First-principles data

Compound  Symmetry  Theory  Result
Cs2SbAs  Imm2  r2SCAN+rVV10 shifted to the HSE06 gap  n (E ∥ a, λ = 589 nm) 2.92; RI at 589 nm (along b) 2.52; refractive index nc at 589 nm 2.97
GaWMoO6  Pc  r2SCAN+U shifted to the HSE06 gap  n(589 nm) nearly ⊥ bc 2.62; RI at 589 nm (along b) 2.67; refractive index n for 589 nm light polarised at 8° to the c axis 2.79
SrAt2·2H2O  C2/c  r2SCAN shifted to the HSE06 gap  n (λ = 589 nm, E at 34° to a) 2.10; refractive index n for 589 nm light polarised at 13° to the c axis 2.11; RI at 589 nm (along b) 2.13
Mn2S3O12  R-3  r2SCAN+U shifted to the HSE06 gap  refractive index perpendicular to the c axis at 589 nm 1.64; refractive index nc at 589 nm 1.26
GaCsCl3  P-1  r2SCAN+rVV10 shifted to the HSE06 gap  n (λ = 589 nm, E at 19° to a) 1.74; refractive index at 589 nm for light polarized at 25° to b 1.76; refractive index n for 589 nm light polarised at 50° to the c axis 1.77
Ti4Bi4CaO15  Cmc21  r2SCAN shifted to the HSE06 gap+SOC  n (E ∥ a, λ = 589 nm) 2.45; RI at 589 nm (along b) 2.50; refractive index nc at 589 nm 2.43
Ag2NaRb3As2  Pm  r2SCAN+rVV10 shifted to the HSE06 gap  refractive index n for 589 nm light polarised at 37° to the c axis 2.92; n (λ = 589 nm, E at 49° to a) 3.57; RI at 589 nm (along b) 4.01
MoInZnF6  P312  r2SCAN+U shifted to the HSE06 gap  refractive index perpendicular to the c axis at 589 nm 1.72; refractive index nc at 589 nm 1.69